First-principles data

Q: What does PBEsol give for monoclinic Be1 Cd2 Mg1 Te4 (Pm) (remark: without LO-TO splitting)?
A: The highest Γ-point phonon frequency is 428 cm-1.

Q: What does PBEsol give for rocksalt zinc oxide (Fm-3m) (-1.5% uniaxial strain along [111])?
A: The static dielectric constant is 24.7.
Measurements on unstrained ZnO (P63mc) find a static permittivity of 8.8 (longitudinal-mode transducer).